Computed values

transition-state theory on rev-vdW-DF2//r²SCAN+rVV10 (no better than guessing on published processes) run on bare C54-TiSi2(001) vs. a-SiO2 (4.1 OH/nm²), initial uptake of HfCl4 after the inhibitor pyridine (100 Pa; a layer with a one-molecule gap in each cell wherever it stays), precursor pressure of 10 Pa (remark: this method missed its lab check on sticking probabilities; first steps on ideal surfaces, not a film's selectivity; one patch of a glass that a learned potential made; the limits are for a further step that takes 1 s or no time; the slab has a lower form; this approach missed its lab check on selectivity; uptake on TiSi2(001) is rough) finished: lower limit of log10(uptake rate on TiSi2(001) / uptake rate on SiO2) at 150 °C = -14.7, lower limit of log10(uptake rate on TiSi2(001) / uptake rate on SiO2) at 250 °C = -14.9, lower limit of log10(uptake rate on TiSi2(001) / uptake rate on SiO2) at 350 °C = -14.7, upper limit of log10 of the uptake rate on TiSi2(001) over that on SiO2 at 150 °C = -2.4, upper limit of log10 of the uptake rate on TiSi2(001) over that on SiO2 at 250 °C = -2.5, upper limit of log10 of the uptake rate on TiSi2(001) over that on SiO2 at 350 °C = -2.1